First-principles data

Q: What does r2SCAN give for cubic ScMgAuAl (F-43m, no. 216)?
A: The Mg–Au nearest-neighbor distance is 2.89 angstrom, the Sc–Al nearest-neighbor distance is 2.89 angstrom and the Sc–Au nearest-neighbor distance is 2.89 angstrom.